According to DFT-r2SCAN, a (0 0 1)-oriented OTi4 surface [Pmmm] (terminated by half a layer of Ti2O, with 2 Ti beneath) has an out-of-plane displacement of outer titanium atoms (positive away from the slab centre) of -0.26 Å and an out-of-plane displacement of outer oxygen atoms (positive away from the slab centre) of -0.09 Å.
At the r2SCAN+rVV10 level, a (10-10)-oriented NiAs-type ScTe surface (Te-terminated, with 2 Sc beneath) shows an out-of-plane displacement of outer tellurium atoms (positive away from the slab centre) of 0.08 Å.